Simulation summary

Within PET-MAD-S 1.6 (machine-learned potential), cesium-I is found to have a longitudinal sound velocity v$_l$ (polycrystalline) of 1.338 km s⁻¹, a S-wave velocity of the polycrystalline material of 0.793 km s⁻¹ and a Debye temperature from elastic constants of 53.40 K. Experiment gives it a longitudinal speed of sound of 1080 m/s (bcc, 298 K), a transverse speed of sound of 590 m/s, or 0.59 km/s (bcc) and a Debye temperature of 40 K (bcc).

Within GFN1-xTB (tight binding), titanium nitride (at 9 GPa) is found to have a longitudinal sound velocity v$_l$ (polycrystalline) of 8.493 km s⁻¹, a S-wave velocity of the polycrystalline material of 4.401 km s⁻¹ and a Debye temperature from elastic constants of 708.7 K. Experiment gives TiN (Fm-3m) at ambient pressure a longitudinal speed of sound of 9.4 km/s (Brillouin scattering), a transverse speed of sound of 5.72 km/s (Brillouin scattering) and a Debye temperature of 650 K.